Calculated properties

crystal  symmetry  case  method  remark  result
interstitial O near the interface of amorphous HfO2 on amorphous InGaZnO4  -  0.8 Å into the amorphous InGaZnO4 from interface 2, bonded to 1 Hf + 1 In + 1 O at charge +1, bonded to 1 Ga + 2 Hf at charge -2  HSE  one site in one model; one charge is only metastable; the glass itself may hold the carrier; includes a wider rearrangement of the stack; not converged with the cell's size; this method missed its lab check  transition level above valence band of amorphous InGaZnO4 (0/-2) 2.65 eV; transition level below conduction band of amorphous InGaZnO4 (0/-2) -0.03 eV; transition level above valence band of amorphous HfO2 (0/-2) 2.12 eV; transition level below conduction band of amorphous HfO2 (0/-2) 3.44 eV
AlTiN₂  I4₁/amd  Fe diffusing interstitially, an ordered alloy  optB86b-vdW on r²SCAN geometries  not checked against measurements  migration barrier (along [100]) 0.89 eV; migration barrier (in all three dimensions) 1.06 eV; solution energy at the highest saddle (against bulk Fe) 7.43 eV